Computed values

ordered Hf0.75Ti0.25O2 in C2/m (-2.4% biaxial strain in the (001) plane) was studied in r²SCAN (remark: without LO-TO splitting), where its top zone-centre optical mode equals 820 cm⁻¹.